Computed values

AlZr2Sc3 (Cmmm) / r2SCAN meta-GGA / ε2 at 3 eV excluding the intraband (Drude) term 12 / ε2 at 5 eV excluding the intraband (Drude) term 6.3
PtYSi (Pnma) / r2SCAN meta-GGA / ε2 at 3 eV excluding the intraband (Drude) term 11 / ε2 at 5 eV excluding the intraband (Drude) term 9.4
SnRuLa (C2/m) / r2SCAN meta-GGA / ε2 at 3 eV excluding the intraband (Drude) term 15 / ε2 at 5 eV excluding the intraband (Drude) term 10
In2MgAs2 (P6_3/mmc) / r2SCAN meta-GGA / ε2 at 3 eV excluding the intraband (Drude) term 25 / ε2 at 5 eV excluding the intraband (Drude) term 12
Ga9Pt2Y3 (Immm) / r2SCAN meta-GGA / ε2 at 0.5 eV excluding the intraband (Drude) term 35 / ε2 at 0.75 eV excluding the intraband (Drude) term 30 / ε2 at 1 eV excluding the intraband (Drude) term 33 / ε2 at 1.25 eV excluding the intraband (Drude) term 32 / ε2 at 1.5 eV excluding the intraband (Drude) term 28 / ε2 at 2 eV excluding the intraband (Drude) term 24
PtNiGe2 (P2_1/m) / r2SCAN meta-GGA / ε2 at 0.5 eV excluding the intraband (Drude) term 49 / ε2 at 0.75 eV excluding the intraband (Drude) term 29 / ε2 at 1 eV excluding the intraband (Drude) term 19 / ε2 at 1.25 eV excluding the intraband (Drude) term 21 / ε2 at 1.5 eV excluding the intraband (Drude) term 22 / ε2 at 2 eV excluding the intraband (Drude) term 20
Zn10Au3Ag3 (P-62m) / r2SCAN meta-GGA / ε2 at 0.5 eV excluding the intraband (Drude) term 116 / ε2 at 0.75 eV excluding the intraband (Drude) term 100 / ε2 at 1 eV excluding the intraband (Drude) term 70 / ε2 at 1.25 eV excluding the intraband (Drude) term 59 / ε2 at 1.5 eV excluding the intraband (Drude) term 50 / ε2 at 2 eV excluding the intraband (Drude) term 22
Ir2ScSiB (I4mm) / r2SCAN meta-GGA / ε2 at 0.5 eV excluding the intraband (Drude) term 13 / ε2 at 0.75 eV excluding the intraband (Drude) term 23 / ε2 at 1 eV excluding the intraband (Drude) term 29 / ε2 at 1.25 eV excluding the intraband (Drude) term 25 / ε2 at 1.5 eV excluding the intraband (Drude) term 8.0 / ε2 at 2 eV excluding the intraband (Drude) term 12
PtNb4Ta5 (P4/mmm) / r2SCAN meta-GGA / ε2 at 3 eV excluding the intraband (Drude) term 15 / ε2 at 5 eV excluding the intraband (Drude) term 18
Ga2Zn3Ba (C2/m) / r2SCAN meta-GGA / ε2 at 0.5 eV excluding the intraband (Drude) term 50 / ε2 at 0.75 eV excluding the intraband (Drude) term 44 / ε2 at 1 eV excluding the intraband (Drude) term 35 / ε2 at 1.25 eV excluding the intraband (Drude) term 31 / ε2 at 1.5 eV excluding the intraband (Drude) term 30 / ε2 at 2 eV excluding the intraband (Drude) term 33
TiMnAs2 (P-3m1) / r2SCAN meta-GGA / ε2 at 0.5 eV excluding the intraband (Drude) term 14 / ε2 at 0.75 eV excluding the intraband (Drude) term 19 / ε2 at 1 eV excluding the intraband (Drude) term 27 / ε2 at 1.25 eV excluding the intraband (Drude) term 20 / ε2 at 1.5 eV excluding the intraband (Drude) term 18 / ε2 at 2 eV excluding the intraband (Drude) term 17
Y2Ag5Al5 (Pmmm) / r2SCAN meta-GGA / ε2 at 0.5 eV excluding the intraband (Drude) term 41 / ε2 at 0.75 eV excluding the intraband (Drude) term 20 / ε2 at 1 eV excluding the intraband (Drude) term 15 / ε2 at 1.25 eV excluding the intraband (Drude) term 15 / ε2 at 1.5 eV excluding the intraband (Drude) term 16 / ε2 at 2 eV excluding the intraband (Drude) term 21